lithium gallium chloride (LiGaCl4) [I-4], under an applied pressure of 1 GPa by HSE -> calculated Eg (direct) 6.304 eV
CoSr2SbO6 [I4/m], cell parameters taken from Sr2CoBiO6 by LDA -> electronic DOS in a window of about ±0.2 eV centered on the Fermi energy 0.791 states/eV per atom, spin polarisation near the Fermi level -60.64 %, max. atomic spin moment ms 2.433 μ_B